Calculations on S substituting for P (site 2 of 3) in In5GaP6 (P1) (1 in 18) with r2SCAN yield an a of 5.843 Å, a unit cell dimension b of 7.125 Å, a lattice constant c of 8.302 Å, an average distance from the impurity site to the 4 nearest atoms of 2.609 Å and an atomic volume change ΔΩ/Ω0 of 0.996 %.

With r²SCAN+rVV10, we obtain for Sc2V3O8 (C2/m) an electronic density of states near the Fermi level (within about 0.4 eV) of 0.238 states/eV per atom, a spin polarization ratio near the Fermi energy of 99.45 % and a largest local magnetic moment (spin contribution) of 1.477 μ_B.

With optPBE-vdW, we obtain for a neutral Nb monovacancy (site 1 of 3) in ordered ZrTa0.25Nb0.75N2 (#38) (32-atom cell) an electronic density of states near the Fermi level (within about 0.4 eV) of 0.388 states/eV per atom.

With r²SCAN+D3(BJ)-ATM, we obtain for Nb substituting for Si (6-fold site) in BaSi4O9 (P-6c2) (1 in 8) a substitution energy of 1.3 eV.

Calculations on N incorporated on the C sublattice (next to 1 Si and 3 Ti) in Ti2SiMoC4 (#156) (1 in 16) with r2SCAN yield an a of 3.235 Å, a lattice constant c of 10.81 Å, an average distance from the impurity site to the 4 nearest atoms of 1.977 Å and an atomic volume change ΔΩ/Ω0 of -0.632 %.

Calculations on a neutral As-on-In antisite (site 2 of 3) in In3AlN3As (P3m1) (32-atom cell) with HSE06 yield an electronic density of states near the Fermi level (within about 0.4 eV) of 0.054 states/eV per atom.

With HSE06, we obtain for Pb substituting for Sb in Mg8LaSb6 (R-3) (1 in 12) (remark: doubtful) an electronic density of states near the Fermi level (within about 0.4 eV) of 0.162 states/eV per atom.

Calculations on the (11-20) surface of AgZn2Ga (R3m) (7.3 Å film) with r2SCAN (remark: doubtful: it includes the strain energy of another functional's geometry) yield an E_surf of 0.8 J/m^2.

Calculations on PdCo4 (#166) with PBEsol yield a magnetic moment per atom of 1.4 μB/atom.

With PBEsol, we obtain for the (100) CuAgLa surface (#12) (8.1 Å film) a work function of 2.7 eV.

Calculations on the (10-10) Al3RuSc2 surface (#194) (13.7 Å film) with r2SCAN yield a work function of 3.5 eV.

Calculations on the (010) Al4AuPtBa2 surface (#38) (8.5 Å film) with r2SCAN yield a ⟨dNN⟩ of 2.697 Å, a distance between the top and bottom atomic planes of the slab of 6.606 Å and a separation of the closest pair of atoms of 2.474 Å.

With PBEsol, we obtain for P incorporated on the C sublattice (site 2 of 4) in Ti2Hf5C7 (#12) (1 in 21) a substitution energy of 0.6 eV.

Calculations on the (100) face of Al2S3 (aluminum sulfide) (#12) (22.3 Å film) with PBEsol yield an E_vac − E_CBM of 4.5 eV.

Measurements on InCu2Ce (Fm-3m) find an ordered moment of 0.1 μB (for Ce). With HSE06, we obtain for L21 InCu2Ce an electronic density of states near the Fermi level (within about 0.2 eV) of 0.274 states/eV per atom, a spin polarization ratio near the Fermi energy of -3.45 % and a largest local magnetic moment (spin contribution) of 0.958 μ_B.

Calculations on ordered Mg0.5Zn0.5Pd (#71) with r2SCAN yield an electronic density of states near the Fermi level (within about 0.4 eV) of 0.237 states/eV per atom, a shear modulus (VRH average) of 52.33 GPa, a Hill Young's modulus EH of 138.5 GPa, a Voigt-Reuss-Hill Poisson ratio ν_VRH of 0.323, a longitudinal wave speed cL in a polycrystal of 4.835 km s⁻¹ and a transverse wave speed cT in a polycrystalline solid of 2.473 km s⁻¹.

With HSEsol, we obtain for a neutral F monovacancy (site 3 of 4) in BaBr2F8 (barium tetrafluorobromate) (#82) (44-atom cell) (remark: doubtful) a theoretical widest DOS gap near the Fermi level EF of 2.691 eV.

Calculations on the (100) Sn2Te5 surface (#12) (5.8 Å film) with r2SCAN yield a valence band maximum below the vacuum level of 4.8 eV.

Calculations on the (100) face of perovskite calcium ferrate(IV) (#62) (10.5 Å film) with r2SCAN yield an E_surf of 1.0 J/m^2.

With LDA, we obtain for a two-dimensional (2D) nanosheet of FeMnS2 (#115) (1 layer) a magnetic moment per atom of 0.3 μB/atom.

With r2SCAN, we obtain for the (110) surface of BaPdCuGa2 (P4/nmm) (10.9 Å film) an electronic density of states near the Fermi level (within about 0.2 eV) of 0.499 states/eV per atom.

Calculations on Mg incorporated on the Zn sublattice (site 2 of 2) in AlZn3Y4 (#166) (16.7% Mg) with TM yield an electronic density of states near the Fermi level (within about 0.4 eV) of 0.762 states/eV per atom.

Calculations on a neutral Se vacancy (site 4 of 5) in Ga6Al2Se5S3 (P3m1) (48-atom cell, from the pure elements) with r²SCAN+D3(BJ) yield a formation enthalpy of 3.0 eV.

With PBEsol, we obtain for Ni substituting for Cr in CuCr2O4 (Fd-3m) (25% Ni) an electronic density of states near the Fermi level (within about 0.4 eV) of 0.573 states/eV per atom, a spin polarization ratio near the Fermi energy of 87.20 %, a total spin magnetic moment of the cell of 8 μ_B and a largest local magnetic moment (spin contribution) of 2.178 μ_B.